Calculated properties

formula  space group  case  functional  result
NbHfCSb  P6₃mc  -  HISS+SOC  electronic density of states near the Fermi level (within about 0.2 eV) 0.182 states/eV per atom
Ga₂InAsSb₂  P3m1  -  HISS  electronic density of states near the Fermi level (within about 0.2 eV) 0.026 states/eV per atom
Cu₂Te₂S  C2/m  -  SOGGA  electronic density of states near the Fermi level (within about 0.2 eV) 0.454 states/eV per atom
GaCoBa₂  R3m  -  GGA-PBEsol  electronic density of states near the Fermi level (within about 0.2 eV) 1.167 states/eV per atom
IrAg3  Cmmm  on the lattice of IrRh3  vdW-DF3-opt2  electronic density of states near the Fermi level (within about 0.2 eV) 0.584 states/eV per atom; mean carrier speed at the Fermi energy 4.974 10⁵ m/s
Ga₄N₂PAs  R3m  -  MS-PBEl  electronic density of states near the Fermi level (within about 0.2 eV) 0.070 states/eV per atom
GaNi₂Zn  Fm3̄m  -  N12  electronic density of states near the Fermi level (within about 0.2 eV) 0.504 states/eV per atom; mean carrier speed at the Fermi energy 6.353 10⁵ m/s
Mo2SiGe  Pmmm  -  TPSS  electronic density of states near the Fermi level (within about 0.2 eV) 0.810 states/eV per atom; mean carrier speed at the Fermi energy 5.229 10⁵ m/s
Ru₂W₂NbTa₃  Pmm2  -  HSE06  electronic density of states near the Fermi level (within about 0.2 eV) 0.256 states/eV per atom
La4AlGa3  Cm  +1% biaxial strain in the (001) plane  HSE06  electronic density of states near the Fermi level (within about 0.2 eV) 0.630 states/eV per atom; E_strained − E_unstrained 1.491 meV per atom; avg. in-plane stress (+ = tension) 0.892 GPa
Cu₂BaP₂  I4/mmm  -  r²SCAN  electronic density of states near the Fermi level (within about 0.2 eV) 0.492 states/eV per atom; Hill shear modulus 37.09 GPa; E_Hill 94.84 GPa; elastic tensor component C11 150.4 GPa; elastic tensor component C12 22.03 GPa; elastic tensor component C13 57.47 GPa
PtTiS₂Te₂  P3m1  lattice fixed to that of SnPtS₂Te₂  LDA  electronic density of states near the Fermi level (within about 0.2 eV) 0.804 states/eV per atom
Ta2Co3Al  Cmmm  -  GGA-PBEsol  electronic density of states near the Fermi level (within about 0.2 eV) 0.961 states/eV per atom
Ge₅Si₂C  Cmm2  P = 12 GPa  SCAN+rVV10  electronic density of states near the Fermi level (within about 0.2 eV) 0.041 states/eV per atom
GaNbTiC  P3̄m1  -  HSE06  electronic density of states near the Fermi level (within about 0.2 eV) 0.262 states/eV per atom
MnP-type nickel monosilicide  -  +1.5% uniaxial deformation along [010]  GGA-PBEsol  electronic density of states near the Fermi level (within about 0.2 eV) 0.251 states/eV per atom; E_strained − E_unstrained 1.065 meV per atom; uniaxial tensile stress (negative in compression) 2.025 GPa